DFT results

isolated neutral Mn–La atom pair, unrestricted formalism, lowest electronic state obtained by scalar-relativistic r²SCAN -> ⟨S²⟩ value at R = 0.3 Å 2.01, ⟨S²⟩ value at R = 0.35 Å 2.00, ⟨S²⟩ value at R = 0.4 Å 1.00, ⟨S²⟩ value at R = 0.45 Å 1.00, ⟨S²⟩ value at R = 0.5 Å 2.01, ⟨S²⟩ value at R = 0.6 Å 2.01
the gas-phase reaction Ru(C2H5)Cp(CO)2 + Si(OH)(NH2)3 → Ru(OSi(NH2)3)(C2H5)(CO)2 + CpH, second reactant: a molecular model of a silanol on nitride; surface modeled: silicon nitride by ωB97X-D3(BJ) (remark: the new group bends back onto the metal, which a surface may not allow) -> change in entropy from reactants to products at 298 K and 1 bar -16.6 J/(mol K), ΔZPE_rxn 0.7 kJ/mol
gas-phase reaction Si(OCH3)3(CH2CH2CH3) + cyclo[CH2SiH2CH2SiH2] → Si(OCH3)2(CH2CH2CH3)(CH2SiH2CH2SiH2OCH3), second reactant: a molecular model of a carbosilane ring of two Si; surface modeled: a low-k organosilicate by ωB97M-V//ωB97X-D3(BJ) (remark: not checked against measurements) -> activation enthalpy ΔH‡ at 298 K for the singlet pathway from isolated reactants 140.8 kJ/mol
the reaction SiC* → C* + Si* on Co/Si-terminated CoSi(100) by r²SCAN+rVV10//rev-vdW-DF2 (remark: not checked against measurements; the surface itself rearranges; the slab's lower magnetic state isn't used) -> Δ$_r$E for separately adsorbed species 0.74 eV
monoclinic hafnium oxide (space group P2$_1$/c, no. 14), B in an interstitial position, μ$_{tot}$(q = +1) = 0 μB, μ$_{tot}$(q = 0) = 1 μB by r2SCAN meta-GGA (remark: one charge is never the lowest (negative U); the host also self-traps holes; such barriers missed their lab check, and real ones can be far lower) -> classical barrier to hole trapping by the defect in charge state 0, from configuration-coordinate curves 1.53 eV
Al (space group Fm-3m), Cu-F pair (Cu on Al's site and F off-centre on a vacant Al site), 108-site supercell, 4.26 Å apart, on lattice sites 2.82 Å apart, sharing no host neighbours, F beside 3 Al by r2SCAN meta-GGA (remark: this method missed its lab check on indium's pairs in Cu and Ag; may include binding to the vacancy beside F; may not be converged with the k-mesh) -> binding energy of the complex (positive if association is favoured) 0.005 eV
reaction [Co(H$_2$O)$_6$]²⁺ + C$_3$H$_3$N$_2$⁻ ⇌ [Co(C$_3$H$_4$N$_2$)(OH)(H$_2$O)$_4$]⁺ + H$_2$O in aqueous solution, ligand, in any protonation state: imidazole by PBE0-D3(BJ)/SMD//B3LYP-D4 with no outer waters (remark: the same calculation in ωB97M-V/SMD missed its lab check; the method's mean absolute error on like measurements is 8.8 log units) -> log10 of the complex formation constant at 25 °C 11.6
amorphous SiO2 with 4.1 OH per nm², WF6 adsorbed on a full inhibitor layer of (dimethylamino)trimethylsilane (bound by SiMe3(NMe2) + H* → SiC3H9* + C2H7N; 2.8 per nm²), less one molecule per cell,, 1.45 nm² cell by r²SCAN+rVV10 (remark: one patch of a glass that a learned potential made; the slab has a lower form) -> closest approach of the molecule's F to any inhibitor H atom 2.37 Å, height of the precursor's W relative to the undisturbed layer's topmost non-H atom 0.2 Å, net QTAIM (Bader) charge of the adsorbed species -0.04 e
sapphire (alumina), F substituting for O next to a vacant O site, charge 0, spin 1/2, about C1 symmetry, nucleus: O with 4 Al at 1.85 to 1.97 Å, 3.37 Å from the atom with the most spin by HSE06 hybrid DFT -> smallest-magnitude principal value of the ¹⁷O hyperfine tensor -25.6 MHz, intermediate-magnitude principal value of the ¹⁷O hyperfine tensor -25.7 MHz, ¹⁷O principal hyperfine coupling constant (largest in magnitude) -34.3 MHz, core contribution to the ¹⁷O Fermi contact term 1.68 MHz
cubic boron arsenide (space group F$\bar{4}$3m, no. 216), P substituting for B, charge state +1, 1 unpaired electron by DFT (PBEsol) (remark: rough, as its electronic state depends on the k-points) -> on-site IFC of P (softest axis) 13.9 eV/Å², on-site IFC of P (intermediate axis) 13.9 eV/Å², on-site IFC of P (stiffest axis) 15.3 eV/Å²
hydroxylated monoclinic ZrO2(-111), with 4.5 bridging OH per nm², C atom (in C3H5O2; bonded to 2 H and 2 C) of reacted EtCOOH (split into C3H5O2 (on Zr) and H (on O)), coverage 0.75 per nm² by r²SCAN ΔSCF on r²SCAN+rVV10 geometries (remark: its lab check passed, but had no case like this; other products may be lower) -> C 1s core-level binding energy (CLBE, from the surface's pre-adsorption vacuum level, aligned to one measured peak) 289.87 eV
reaction Co(Cp)* + O* → Co* + cyclo[CH(O)CHCHCHCH]* on Co(0001) by harmonic transition-state theory on optB88-vdW//rev-vdW-DF2 (remark: the same calculation in rev-vdW-DF2 missed its lab check on barriers; the saddle is only one stage's, and another may be higher; a lower path, on which other bonds change too, may exist; DFT didn't follow the whole path) -> log10 k$_{fwd}$ (s⁻¹ per site, unit coverages) at 200 °C -12.6, log10 k$_{fwd}$ (s⁻¹ per site, unit coverages) at 300 °C -8.3, log10 k$_{fwd}$ (s⁻¹ per site, unit coverages) at 400 °C -5.3, log10 of the reverse rate coefficient in s⁻¹ per surface site at 300 °C, for unit coverages of the reacting species 4.8
Li (single atom) / free-standing pristine 1L InSe, adsorbed state, relaxed by r²SCAN+rVV10 -> Li Bader charge 0.91 e, nearest-neighbour Li–Se distance 2.58 Å
bixbyite indium oxide (space group Ia$\bar{3}$, no. 206), Cu substituting for In, charge -1, spin 1/2, on the In site with 6 O at a mean 2.19 Å, about C2 symmetry, nucleus: In with 6 O at 2.15 to 2.23 Å, 3.29 Å from the atom with the most spin, mean of 2 alike by HSE06 hybrid DFT (remark: the isotropic part lacks core polarization) -> A$_{iso}$(¹¹⁵In) -27.9 MHz, ¹¹⁵In anisotropic HF coupling A$_{aniso}$ (A∥ = A$_{iso}$ + 2A_aniso) 0.46 MHz
amorphous oxide with a metal composition of In:Ga:Zn = 2:1:1, Zn atom (bonded to 4 O at 1.92 to 2.01 Å), undefected host, quenched structure no. 3 by r2SCAN meta-GGA (remark: such values missed their lab check; a learned potential made the glass) -> electric quadrupole interaction constant C_Q(⁶⁷Zn) 26.5 MHz, quadrupolar asymmetry 0.12
surface reaction Nb(CH$_2$)(CH$_3$)_ads → Nb(CH$_3$)_ads + CH$_2$_ads on NbSi$_2$(10$\bar{1}$2), Si termination by RPBE//rev-vdW-DF2 (remark: this method puts whole depositions too far uphill) -> Δ$_r$E for separately adsorbed species -0.10 eV
L12 ScPt3 (space group Pm-3m) by PBEsol + Boltzmann transport with electron-phonon scattering (remark: the same calculation in r2SCAN missed its lab check on Hall coefficients for a constant mean free path) -> ordinary low-field Hall coefficient R$_H$ at 295 K (negative for electrons) 2.35 ×10⁻¹⁰ m³/C, Hall mobility limited by electron-phonon scattering at T = 295 K 16 cm2/V·s
trifluoroacetylacetone (enol) adsorbed on bare Cu(111), adsorbed without dissociation, 1.14/nm² by rev-vdW-DF2 (remark: the same calculation in r2SCAN+rVV10 missed its lab check) -> adsorbate binding energy E$_b$ (more negative = stronger binding) -0.54 eV
amorphous HfOF$_2$, reaction Hf* + 4 F* → Hf vacancy + HfF4(g) at a top Hf atom (originally bonded to 6 F), cell area 1.39 nm² by RPBE//r²SCAN+rVV10 (remark: not checked against measurements; one site of one small amorphous model) -> desorption energy of the etching product 0.77 eV
single Cu atom on freestanding single-vacancy (SV) graphene, one C atom removed, adsorbed state, relaxed by r²SCAN+rVV10 -> Cu Bader charge 0.61 e, Hirshfeld moment on Cu 0.31 μ_B, total magnetic moment 1 μ_B, nearest-neighbour Cu–C distance 1.85 Å
the gas-phase reaction TiCp(OEt)3 → TiCp(OEt)2 + OEt by ωB97M(2)//PBE0-D3(BJ) (remark: not checked against measurements) -> bond dissociation enthalpy at 298 K 359.4 kJ/mol
MnP-type NiSi(010)–C–MnP-type NiSi(010) junction with 7 C atoms per nm², written bottom/top, parallel close-packed rows by r²SCAN + Landauer transport (remark: this method missed its lab check on sharp joins of pure metals; an idealized interface; a lower structure may exist) -> Sharvin-corrected specific resistance 3.05 fΩ m², mean electron reflectance 62.9 %, area-normalised Landauer conductance, G/A 0.2065 ×10¹⁵ S/m²
Al$_2$O$_3$ film on the Ga-terminated GaAs(001) substrate, model's only Ga atom bonded to three O and two As in the GaAs in a stack by PBEsol on HSE06 geometries (remark: atoms' shifts narrowly missed their lab check; one small model of the interface) -> initial-state Ga 2p binding-energy shift (relative to the mean line inside the GaAs) -0.39 eV
amorphous In-Ga-Zn oxide (In:Ga:Zn = 5:1:3), O atom (of a hydroxyl; neighbours Zn at 2.09 Å (which has 4 O), Zn at 2.10 Å (4 O), In at 2.21 Å (5 O); H at 0.983 Å; 0.98 Å from the defect) at an O vacancy holding two H (charge +2; as one H on metal and a hydroxyl; the missing O was bonded to 3 In and 1 Ga; nearest metals Ga at 1.8 Å, In at 2.3 Å, In at 2.3 Å, In at 2.3 Å and In at 3.5 Å) by HSE06 ΔSCF on r²SCAN geometries (remark: a learned potential made the glass; without the cell's charged background, about 0.2 eV higher per unit of positive charge) -> ΔE$_B$(O 1s) with respect to the pristine-film O average 1.61 eV